| compound | symmetry | case | functional | remark | result |
|---|---|---|---|---|---|
| O-site F in amorphous Ga-Zn mixed oxide ([Ga]:[Zn] = 2:1) | - | mean over 7 sites with 2 Ga + 1 Zn around the replaced O | HSE06 hybrid DFT | a learned potential made the glass; not checked against measurements | reaction energy for filling the oxygen vacancy with ½F₂ (charge state 0 → +1, Fermi level at the CBM, negative if favorable) -3.86 eV |
| Pca2_1 ZrO₂ (010) slab in vacuum (6 cation layers) | - | polar axis c, with 2 × (O replaced by 2 F) on each face per 27 Å² cell | HSE06 on r2SCAN+rVV10 geometries | not checked against measurements; the bare film is only metastable; it may have no barrier to the lower form; only metastable | oxygen-to-fluorine substitution energy of the bare film per O replaced by 2 F (reactant HF, byproduct H₂O, negative if favorable) -2.297 eV; ionisation energy change ΔIE from the bare film (bulk band-edge reference, two-face average) 1.28 eV |
| wurtzite aluminum nitride | - | Zr_Al–Y_Al center, charge 0, spin 1/2, about Cs symmetry, nucleus: Al with 4 N at 1.84 to 1.90 Å, 5.59 Å from the atom with the most spin, mean of 2 alike | r2SCAN on HSE06 geometries | rough, as it's sensitive to the k-mesh; the isotropic part lacks core polarization | a_iso(²⁷Al) 4.35 MHz; ²⁷Al anisotropic hyperfine constant b (A∥ = a + 2b) 0.26 MHz |
| O vacancy with added 2 F near the interface of SiO2 on the polar faces of 4H-SiC | - | 2.6 Å into the amorphous SiO2 from interface 1, the Si face, (0001), of 4H-SiC against SiO2 | HSE06 hybrid DFT | one site in one model; not checked against measurements | binding energy (positive if bound) relative to 2 separate atoms of interstitial F 3.2 Å into the amorphous SiO2 (Fermi level at the VBM of 4H-SiC) 7.66 eV; binding energy (positive if bound) relative to 2 separate atoms of interstitial F 3.2 Å into the amorphous SiO2 (Fermi level at mid-gap of 4H-SiC) 6.13 eV; binding energy (positive if bound) relative to 2 separate atoms of interstitial F 3.2 Å into the amorphous SiO2 (Fermi level at the CBM of 4H-SiC) 3.00 eV |
| Al₃GaP₄ | P4̄3m | Si_Al, an ordered alloy, in the growth that favours it most, with chemical potentials relative to the elements of -0.25 eV for Si and -1.38 eV for Al | r2SCAN with HSE06 band edges | not checked against measurements | defect formation energy ΔHD,q (q = +1, EF = EV) -1.22 eV; defect formation energy ΔHD,q (q = -1, EF = EV) 3.92 eV; defect formation energy at mid-gap -0.07 eV |
| Zn₂SnO₄ (P₄₁₂₂) with W at 3.1×10²¹ cm⁻³ on 12.5% of Zn sites | - | periodic array of neutral dopants, site beside 6 O, at the undoped r2SCAN lattice, site symmetry 2, no spin-orbit coupling | TASK on r2SCAN geometries | not checked against measurements | Fermi level position above the conduction band edge of the undoped host in the rigid-band approximation (RBA) at the same electron count 1.801 eV; rigid-band density of states at the Fermi level of the undoped host at the same electron concentration 3.8e+21 per eV per cm³ |
| amorphous In-Ga-Zn-O (In:Ga:Zn = 10:1:1) | - | In atom (neighbours O at 2.02, 2.11, 2.12, 2.17 and 2.18 Å; nearest metal Zn at 2.92 Å), defect-free, quenched sample 5 | r2SCAN ΔSCF | not checked against measurements; a learned potential made the glass | In 3d binding energy relative to the average for indium in the defect-free film -0.05 eV |
| a-Si:H with 10 at.% H (H₁₂Si₁₀₈ model) | - | reaction Si-Si + HBr → Si-Br + H-Si of one molecule with one Si-Si bond, at one 2.33 Å bond picked for a low transition state, with the attacked Si bonded to 4 Si, and the leaving Si to 4 Si at angles of 89°, 111° and 134° to the bond | rev-vdW-DF2 on r2SCAN+rVV10 geometries | barely checked against measurements; a learned potential made the glass; other bonds change too; probably about 0.2 eV too low, to judge by coupled cluster on molecules; the attacked bond doesn't fully break | ETS − E(lowest state of the molecule beside the bond) 0.23 eV |
| amorphous In-Ga-Zn-O (In:Ga:Zn = 1:4:1) | - | O atom (bonded to 1 In, 2 Ga and 1 Zn at 1.87 to 2.33 Å), defect-free, quenched sample 8 | LAK on r2SCAN geometries | such values missed their lab check; a learned potential made the glass; the sign means little, as η is near 1 | electric quadrupole coupling constant C_Q of the O-17 nucleus -3.27 MHz |
| monoclinic gallium(III) oxide | - | Oᵢ–Hᵢ center, net spin 0 μB at charge +1 and 1 μB at charge 0 | r2SCAN meta-GGA | a lower electronic state was found; one charge is never the lowest (negative U); one vibration describes it poorly; from an extrapolated curve; such values missed their lab check | Huang–Rhys factor S for relaxation in charge state 0 from the geometry of charge state +1 110 |
| interstitial O in non-crystalline In-Zn oxide of metal ratio In:Zn = 1:2 | - | - | DD-PBE0 | a learned potential made the glass; not checked against measurements; it may sooner change its charge at most sites; a lower hop is often missed | standard deviation over sites of the lowest single-hop barrier (charge 0, the O-O bond passes to another pair of O) 0.22 eV |
| product complex of the gas-phase ligand exchange Sc(MeCp)3 + Al(CH3)3 → Sc(MeCp)2(CH3) + Al(MeCp)(CH3)2 | - | singlet | PBE0-D3(BJ)//ωB97X-D3(BJ) | not checked against measurements | ΔH(298 K) relative to separated reactants -70.6 kJ/mol |
| fluorinated m-HfO₂(1̄11) with 18.3 F/nm² | - | reaction Hf* + F* + Ga(NMe2)3(g) → Hf(NMe2)* + GaF(NMe2)2(g) at a top Hf atom (originally bonded to 6 F; already out on the surface, 6.3 Å from its lattice site), in a rebuilt form of the surface, 1.31 nm² cell | RPBE//r2SCAN+rVV10 | not checked against measurements; includes a rearrangement of the surface; the surface has many rebuilt forms, and lower ones may exist; the surface is metastable, as it has a lower form | reaction energy for uptake of the ligand 0.89 eV |
| (111) surface of iridium with 25% of its fcc hollows occupied by oxygen in a 2×2 superstructure | - | surface Ir atom (bonded to 9 Ir, and to O and C of the adsorbate; 1.2 Å below the adsorbate-free surface's top heavy atom) beside intact adsorbed Co(CO)3(NO), coverage 0.98 per nm² | PBEsol ΔSCF on r2SCAN+rVV10 geometries | its lab check passed, but had no case like this; partly dissociated, with a bond stretched by over 18%; at best metastable, as a reacted form is lower | binding energy of the Ir 4f7/2 photoemission line (zero at the Fermi level, calibrated using one measured line) 60.40 eV; Ir 4f7/2 binding energy shift relative to the substrate peak -0.40 eV |
| SiO₂(101) (α-cristobalite, 4.9 single silanols/nm²) | - | reaction O-SiMe2(OMe)* + H2O → O-SiMe2(OH)* + MeOH (co-reactant's ligand exchange; following O-H* + SiMe2(OMe)2 → O-SiMe2(OMe)* + MeOH; the grafted Si is bonded to one O of the surface), 1.63 nm² cell | transition-state theory on rev-vdW-DF2//r2SCAN+rVV10 | r2SCAN+rVV10 missed its lab check on barriers; a higher saddle may lie on the way | common logarithm of the reaction rate in s⁻¹ per open site under 1 Torr of reactant gas at 100 °C -5.7; common logarithm of the reaction rate in s⁻¹ per open site under 1 Torr of reactant gas at 200 °C -4.3; common logarithm of the reaction rate in s⁻¹ per open site under 1 Torr of reactant gas at 300 °C -3.4; common logarithm of the reaction rate in s⁻¹ per open site under 1 Torr of reactant gas at 400 °C -2.7; log_10 k(100 °C) for barrier crossing by the adsorbed reactant (k in s⁻¹) -3.8; log_10 k(200 °C) for barrier crossing by the adsorbed reactant (k in s⁻¹) -0.6 |
| NiCl₂* dissociation to NiCl* and Cl* on the Ni/Si-terminated NiSi(111) surface at a preadsorbed N(CH₃)₂ coverage of 3.5 nm⁻² | - | 1.16 nm² cell | r2SCAN+rVV10//rev-vdW-DF2 | the same calculation in rev-vdW-DF2 missed its lab check on clean surfaces' barriers; the layer rearranges into a higher form than its reference, and a lower one may exist | reverse activation barrier from the separately adsorbed products 1.37 eV; Ea,app (from the gas-phase reactant) -2.65 eV; coverage-induced shift of the transition-state energy from its clean-surface value, both relative to the gas phase 1.15 eV |
| amorphous In-Ga-Zn-O (In:Ga:Zn = 1:1:4) | - | O atom (bonded to 1 Ga and 3 Zn; 3.37 Å from the defect) at an O vacancy (charge +2; the missing O was bonded to 1 Ga and 3 Zn; nearest metals Ga at 1.8 Å, Zn at 2.0 Å, Zn at 2.3 Å, Zn at 2.5 Å and Ga at 2.9 Å) | r2SCAN meta-GGA | such values missed their lab check; a learned potential made the glass | electric quadrupole coupling constant C_Q of the O-17 nucleus -1.86 MHz; electric-field-gradient (EFG) asymmetry η 0.33 |
| θ-Al2O3 | C2/m | Hf on Al's site next to a vacancy of O, in its lowest form at each charge | HSE06 hybrid DFT | not checked against measurements | relaxation volume in charge state +1 with the Fermi level at the valence band maximum 7.4 Å3; V_rel (q = +1, EF = CBM) 14.7 Å3; linear strain dependence of the formation energy under in-plane biaxial tension on (001), defect charge +1, Fermi level pinned at the valence band edge -138 meV/%; strain coefficient of the formation energy for uniaxial stress along [100], tension positive, charge state q = +1, EF = VBM -36 meV/% |
| clean Rh(111) surface | - | C atom (in C2H5; bonded to 3 H and C; one of 2 alike) of the adsorbed product of the step ZnEt* → Zn* + Et* (earlier: ZnEt2 dissociates at its bond to Et), coverage 1.01 per nm² | r2SCAN ΔSCF on r2SCAN+rVV10 geometries | its lab check passed, but had no case like this; the product may have lower forms | binding energy of the C 1s photoemission line (zero at the Fermi level, calibrated using one measured line) 283.87 eV |
| (1̄11) facet of monoclinic HfO₂ hydroxylated to 2.3 terminal and 2.3 bridging OH sites per nm² | - | band of the C-C stretch of CH3 bonded to C (one mode per cell) at the reacting site after the step O-H* + ZnEt2 → O-ZnEt* + C2H6, 1.3 nm² cell | rev-vdW-DF2 | not checked against measurements; the product may have lower forms | absolute IR intensity A per cell (E-field perpendicular to the surface) 0.0 km/mol |
| subsurface O_i at the N-terminated ε-TaN(101̄1) surface | - | the most weakly bound atom of an adsorbed layer of 4.8 O atoms/nm² (4 per cell), with the others left on the surface, most stable site 2.15 to 4.3 Å deep | rev-vdW-DF2 | - | lowest of the three vibrational frequencies of O (host atoms fixed) 638 cm⁻¹; vibrational wavenumber of O in the frozen host (intermediate mode of three) 666 cm⁻¹; highest of the three vibrational frequencies of O (host atoms fixed) 685 cm⁻¹ |
| Pd_5 on F-terminated TiN(111), F filling every site of the next N layer | - | lowest heaped or upright form | r2SCAN+rVV10 | an idealized termination | shortest Pd-Pd internuclear distance in the cluster 2.52 Å; minimum distance to surface F atoms 2.60 Å; Σq_Bader over the cluster atoms 0.36 e; μ_spin(cluster), Hirshfeld 2.2 μB; adhesion energy relative to the free cluster frozen in its supported geometry (positive = bound) 1.04 eV |
| zincblende cadmium telluride | F4̄3m | Kᵢ, with the pure elements as reservoirs | rev-vdW-DF2 with HSE06 band edges | a lower state may be missing; not checked against measurements | defect formation energy at mid-gap -0.59 eV; most stable charge state with the Fermi level at midgap 1 e |
| F occupying the oxygen site in amorphous 3:1:1 In-Ga-Zn oxide | - | at an O site originally bonded to In at 2.12 Å, In at 2.24 Å, In at 2.34 Å, In at 2.37 Å | HISS | a learned potential made the glass; not checked against measurements; one site in one model; one of its charges may have a lower form; the ion has left its site, so it's more like an interstitial near a neutral vacancy; includes a lasting rearrangement of the glass | trap depth Ec − Et (+1/-1) -0.98 eV |